Simulation summary

Compound  System  Functional  Remark  Result
reaction CH3OH* → CH3* + OH* on Ru(0001) precovered with 1.9 (EtCp) per nm²  supercell area of 1.59 nm²  harmonic transition-state theory on optB88-vdW//rev-vdW-DF2  the same calculation in rev-vdW-DF2 missed its lab check on clean surfaces' barriers; a structure isn't fully relaxed  log10 of the forward rate constant in s⁻¹ (200 °C) -0.6; log10 of the forward rate constant in s⁻¹ (300 °C) 1.8; log10 of the forward rate constant in s⁻¹ (400 °C) 3.6; log10 of the backward rate constant in s⁻¹ (300 °C, per site at unit coverages) -4.1; log10 of the reaction probability per collision from the gas (300 °C, if the layer doesn't block it) -8.2
the reaction Al(N(CH3)2)2* → Al(N(CH3)2)* + N(CH3)2* on Al-terminated RuAl(100)  -  harmonic transition-state theory on r2SCAN+rVV10//rev-vdW-DF2  the same calculation in rev-vdW-DF2 missed its lab check on barriers  log10 of the forward rate constant in s⁻¹ (200 °C) 1.3; log10 of the forward rate constant in s⁻¹ (300 °C) 3.4; log10 of the forward rate constant in s⁻¹ (400 °C) 4.9; log10 of the backward rate constant in s⁻¹ (300 °C, per site at unit coverages) 9.7
SiI2CH3* dissociation to CH3* + SiI2* on Si-terminated MoSi2(112) (tetragonal phase)  -  harmonic transition-state theory on optB88-vdW//rev-vdW-DF2  the same calculation in rev-vdW-DF2 missed its lab check on barriers; only an estimate, as no saddle converged  log10 of the forward rate constant in s⁻¹ (200 °C) 0.8; log10 of the forward rate constant in s⁻¹ (300 °C) 2.9; log10 of the forward rate constant in s⁻¹ (400 °C) 4.4
SiF2I(ads) → SiF2(ads) + I(ads) on Si-terminated C54-phase TiSi2(111)  -  harmonic transition-state theory on r2SCAN+rVV10//rev-vdW-DF2  the same calculation in rev-vdW-DF2 missed its lab check on barriers  log10 of the forward rate constant in s⁻¹ (200 °C) 11.4; log10 of the forward rate constant in s⁻¹ (300 °C) 11.6; log10 of the forward rate constant in s⁻¹ (400 °C) 11.7; log10 of the backward rate constant in s⁻¹ (300 °C, per site at unit coverages) 10.4
elementary step COOH* + * → CO* + OH* on Rh(211)  -  harmonic transition-state theory on optB88-vdW//rev-vdW-DF2  the same calculation in rev-vdW-DF2 missed its lab check on barriers  log10 of the forward rate constant in s⁻¹ (200 °C) 9.1; log10 of the forward rate constant in s⁻¹ (300 °C) 9.9; log10 of the forward rate constant in s⁻¹ (400 °C) 10.5; log10 of the backward rate constant in s⁻¹ (300 °C, per site at unit coverages) 0.1
dissociation of adsorbed AlH3Cl into adsorbed AlH2Cl and H on the Al/Rh-terminated RhAl(110) surface  -  harmonic transition-state theory on RPBE//rev-vdW-DF2  -  log10 of the forward rate constant in s⁻¹ (200 °C) 12.7; log10 of the forward rate constant in s⁻¹ (300 °C) 12.8; log10 of the forward rate constant in s⁻¹ (400 °C) 12.8; log10 of the backward rate constant in s⁻¹ (300 °C, per site at unit coverages) 6.7
dissociation of adsorbed AlHI into adsorbed AlI and H on the Al/Ir-terminated IrAl(110) surface  -  harmonic transition-state theory on r2SCAN+rVV10//rev-vdW-DF2  the same calculation in rev-vdW-DF2 missed its lab check on barriers; a bond is so stretched that an adsorbate may be little more than its pieces  log10 of the forward rate constant in s⁻¹ (200 °C) 12.0; log10 of the forward rate constant in s⁻¹ (300 °C) 12.2; log10 of the forward rate constant in s⁻¹ (400 °C) 12.3
the reaction Mo((CH3)3CN)2(N(CH3)2)2* + H* → Mo((CH3)3CN)2(N(CH3)2)* + HN(CH3)2* on Mo(110) precovered with 4.6 H per nm²  1.75 nm² cell  harmonic transition-state theory on RPBE//rev-vdW-DF2  the barrier may be too low, as DFT didn't follow the whole path; DFT didn't follow the whole path; may be too fast, as any rise to the separated fragments isn't counted  log10 of the forward rate constant in s⁻¹ (200 °C, per site at unit coverages) -1.9; log10 of the forward rate constant in s⁻¹ (300 °C, per site at unit coverages) 0.8; log10 of the forward rate constant in s⁻¹ (400 °C, per site at unit coverages) 2.8
bond scission of adsorbed Al(C2H5)3I that gives Al(C2H5)2I* and C2H5* on the Al-terminated (110) surface of Al3Ti  -  harmonic transition-state theory on RPBE//rev-vdW-DF2  the saddle is mainly another motion than the bond's breaking  log10 of the forward rate constant in s⁻¹ (200 °C) 9.4; log10 of the forward rate constant in s⁻¹ (300 °C) 10.0; log10 of the forward rate constant in s⁻¹ (400 °C) 10.5; log10 of the backward rate constant in s⁻¹ (300 °C, per site at unit coverages) 7.1
reaction chain-C6* → 2 CCC* on Ni-terminated δ-Ni2Si(100) (axes b < a < c)  chain-C6: a chain of bare carbon atoms  harmonic transition-state theory on optB88-vdW//rev-vdW-DF2  the same calculation in rev-vdW-DF2 missed its lab check on barriers; the surface itself rearranges; a much lower path may exist  log10 of the forward rate constant in s⁻¹ (200 °C) -9.8; log10 of the forward rate constant in s⁻¹ (300 °C) -6.0; log10 of the forward rate constant in s⁻¹ (400 °C) -3.3; log10 of the backward rate constant in s⁻¹ (300 °C, per site at unit coverages) 5.8
OC(O)CC(O)CFO* → OC(O)CC(O)CO* + F* on Cu(111)  -  harmonic transition-state theory on r2SCAN+rVV10//rev-vdW-DF2  the same calculation in rev-vdW-DF2 missed its lab check on barriers; a lower path, on which other bonds change too, may exist  log10 of the forward rate constant in s⁻¹ (200 °C) 1.0; log10 of the forward rate constant in s⁻¹ (300 °C) 3.2; log10 of the forward rate constant in s⁻¹ (400 °C) 4.8; log10 of the backward rate constant in s⁻¹ (300 °C, per site at unit coverages) 4.9
SiH2Cl(ads) → SiHCl(ads) + H(ads) on Si-terminated NiSi2(111)  -  harmonic transition-state theory on rev-vdW-DF2  this method missed its lab check on barriers  log10 of the forward rate constant in s⁻¹ (200 °C) 5.0; log10 of the forward rate constant in s⁻¹ (300 °C) 6.2; log10 of the forward rate constant in s⁻¹ (400 °C) 7.1; log10 of the backward rate constant in s⁻¹ (300 °C, per site at unit coverages) 6.9
splitting of CHCC* into CH* + C2* on the mixed aluminum/cobalt-terminated CoAl(110) surface  -  harmonic transition-state theory on rev-vdW-DF2  this method missed its lab check on barriers; the barrier may be too low, as DFT didn't follow the whole path  log10 of the forward rate constant in s⁻¹ (200 °C) 4.9; log10 of the forward rate constant in s⁻¹ (300 °C) 6.3; log10 of the forward rate constant in s⁻¹ (400 °C) 7.3
the reaction SiHF2* → SiF2* + H* on Si-terminated CoSi2(111)  -  harmonic transition-state theory on rev-vdW-DF2  this method missed its lab check on barriers  log10 of the forward rate constant in s⁻¹ (200 °C) 9.2; log10 of the forward rate constant in s⁻¹ (300 °C) 9.7; log10 of the forward rate constant in s⁻¹ (400 °C) 10.1; log10 of the backward rate constant in s⁻¹ (300 °C, per site at unit coverages) 8.4
the reaction CN* → C* + N* on Ni(111)  -  harmonic transition-state theory on rev-vdW-DF2  this method missed its lab check on barriers  log10 of the forward rate constant in s⁻¹ (200 °C) -6.9; log10 of the forward rate constant in s⁻¹ (300 °C) -3.5; log10 of the forward rate constant in s⁻¹ (400 °C) -1.1; log10 of the backward rate constant in s⁻¹ (300 °C, per site at unit coverages) 1.0
CH3Cl(ads) → CH3(ads) + Cl(ads) on Al-terminated Al3Ta(110)  -  harmonic transition-state theory on r2SCAN+rVV10//rev-vdW-DF2  the same calculation in rev-vdW-DF2 missed its lab check on barriers  log10 of the forward rate constant in s⁻¹ (200 °C) 6.3; log10 of the forward rate constant in s⁻¹ (300 °C) 7.4; log10 of the forward rate constant in s⁻¹ (400 °C) 8.2; log10 of the backward rate constant in s⁻¹ (300 °C, per site at unit coverages) -8.8; log10 of the reaction probability per collision from the gas (300 °C) -4.3
the reaction SiCl2I2* → SiCl2I* + I* on Si-terminated TaSi2(10-12)  -  harmonic transition-state theory on optB88-vdW//rev-vdW-DF2  the same calculation in rev-vdW-DF2 missed its lab check on barriers  log10 of the forward rate constant in s⁻¹ (200 °C) 11.5; log10 of the forward rate constant in s⁻¹ (300 °C) 11.7; log10 of the forward rate constant in s⁻¹ (400 °C) 11.8; log10 of the reaction probability per collision from the gas (300 °C) -0.4
dissociation of adsorbed CH2CHC into adsorbed CHCHC and H on the Co/Si-terminated CoSi(100) surface  -  harmonic transition-state theory on r2SCAN+rVV10//rev-vdW-DF2  the same calculation in rev-vdW-DF2 missed its lab check on barriers; the saddle is mainly another motion than the bond's breaking; the slab's lower magnetic state isn't used  log10 of the forward rate constant in s⁻¹ (200 °C) 5.5; log10 of the forward rate constant in s⁻¹ (300 °C) 6.9; log10 of the forward rate constant in s⁻¹ (400 °C) 7.8; log10 of the backward rate constant in s⁻¹ (300 °C, per site at unit coverages) 7.9
splitting of surface-bound SiI3N(C(CH3)(NCH3))(CH3) into surface-bound SiI2N(C(CH3)(NCH3))(CH3) and one iodine adatom on the CsCl-type RuSi(110) face terminated by both ruthenium and silicon  -  harmonic transition-state theory on rev-vdW-DF2  this method missed its lab check on barriers; a lower, chelated state may have been missed  log10 of the forward rate constant in s⁻¹ (200 °C) 11.6; log10 of the forward rate constant in s⁻¹ (300 °C) 11.7; log10 of the forward rate constant in s⁻¹ (400 °C) 11.8
the reaction Ir(acac)(CO)2* → Ir(acac)(CO)* + CO* on Si-terminated IrSi(011) (axes b < a < c) precovered with 6.4 Cl per nm²  1.57 nm² cell, acac: acetylacetonate  harmonic transition-state theory on r2SCAN+rVV10//rev-vdW-DF2  the same calculation in rev-vdW-DF2 missed its lab check on clean surfaces' barriers; the surface itself rearranges; the layer rearranges into a higher form than its reference, and a lower one may exist; may be too fast, as any rise to the separated fragments isn't counted  log10 of the forward rate constant in s⁻¹ (200 °C) 8.8; log10 of the forward rate constant in s⁻¹ (300 °C) 9.5; log10 of the forward rate constant in s⁻¹ (400 °C) 10.0; log10 of the reaction probability per collision from the gas (300 °C, if the layer doesn't block it) 0.0
dissociation of adsorbed SiH into adsorbed H and Si on Si-terminated tetragonal WSi2(112)  -  harmonic transition-state theory on optB88-vdW//rev-vdW-DF2  the same calculation in rev-vdW-DF2 missed its lab check on barriers  log10 of the forward rate constant in s⁻¹ (200 °C) 9.7; log10 of the forward rate constant in s⁻¹ (300 °C) 10.3; log10 of the forward rate constant in s⁻¹ (400 °C) 10.7; log10 of the backward rate constant in s⁻¹ (300 °C, per site at unit coverages) 6.8
reaction WCp2* + O* → W(cyclo[CCHCHCHCH])(Cp)* + OH* on W(110)  -  harmonic transition-state theory on optB88-vdW//rev-vdW-DF2  the same calculation in rev-vdW-DF2 missed its lab check on barriers  log10 of the forward rate constant in s⁻¹ (200 °C, per site at unit coverages) -4.3; log10 of the forward rate constant in s⁻¹ (300 °C, per site at unit coverages) -1.4; log10 of the forward rate constant in s⁻¹ (400 °C, per site at unit coverages) 0.6; log10 of the backward rate constant in s⁻¹ (300 °C, per site at unit coverages) 2.7
reaction step ScBr3* + Al(N(CH3)2)3* → ScBr2* + Al(N(CH3)2)3Br* on Al3Sc(111) with both Al and Sc in the terminating layer  -  harmonic transition-state theory on RPBE//rev-vdW-DF2  -  log10 of the forward rate constant in s⁻¹ (200 °C, per site at unit coverages) -1.6; log10 of the forward rate constant in s⁻¹ (300 °C, per site at unit coverages) 0.5; log10 of the forward rate constant in s⁻¹ (400 °C, per site at unit coverages) 2.1; log10 of the backward rate constant in s⁻¹ (300 °C, per site at unit coverages) 13.1
the reaction cyclo[CCHCCHCH]* → CHCCHCHC* on N-terminated ε-TaN(10-11)  -  harmonic transition-state theory on r2SCAN+rVV10//rev-vdW-DF2  the same calculation in rev-vdW-DF2 missed its lab check on barriers  log10 of the forward rate constant in s⁻¹ (200 °C) 0.8; log10 of the forward rate constant in s⁻¹ (300 °C) 3.0; log10 of the forward rate constant in s⁻¹ (400 °C) 4.6; log10 of the backward rate constant in s⁻¹ (300 °C) -0.5